AgBiW2O8 (P-1) by HSEsol -> me* 0.94 m_e
orthorhombic Ba1 Sb2 Sn1 Zn1 (No. 36) by r²SCAN -> E_f -0.53 eV atom⁻¹
tetragonal ordered CsLiSe₀.₅Te₀.₅ (No. 99) by r²SCAN -> E_f -1.32 eV atom⁻¹
orthorhombic Ag1 Ge1 Y2 (No. 38) by MS-PBEl -> mean density of states in a window of roughly ±0.2 eV centred on EF 0.651 states/eV per atom, mean Fermi velocity ⟨vF⟩ 2.898 10⁵ m/s
tetragonal Ag1 Cd1 Cu1 Ge1 Se4 (No. 82) by GGA-PBEsol (remark: without LO-TO splitting) -> highest Γ-point phonon frequency 257 cm^-1
orthorhombic N2 Nb1 Ru1 (No. 26) by r2SCAN+D3(BJ)+SOC -> E_f -0.43 eV atom⁻¹
cubic Cu1 Ni4 Ta1 (No. 216) by r2SCAN+SOC -> mean density of states in a window of roughly ±0.2 eV centred on EF 0.649 states/eV per atom
rhombohedral Ga1 N1 Zr2 (No. 160) by LAK -> computed electronic band gap 0.00 eV
ZnHgO2 (C2/c), -4.5% biaxial strain in the (001) plane by r²SCAN -> atomic volume 12.8 Å^3/atom
monoclinic Hf2 N2 Nb1 V1 (No. 6) by GGA-PBEsol -> lowest optical phonon frequency at Γ (imaginary shown as negative) 121.8 cm^-1, λe-ph 0.313, 300 K electron mean free path 5.808 nm
monoclinic Pb3 Se2 Sn3 Te4 (No. 12), +1.5% isotropic strain within the (010) plane by SevenNet-0 (machine-learned potential) (remark: without LO-TO splitting) -> highest Γ-point phonon frequency 129 cm^-1
hexagonal Ca1 O3 Zn2 (No. 186) by r²SCAN -> density ρ 4.467 g/cm^3, average nearest-neighbor distance 1.999 angstrom, unit-cell parameter a 3.401 angstrom, lattice parameter c 16.24 angstrom, mean bond length between the Ca site and its 4 nearest neighbours 2.173 angstrom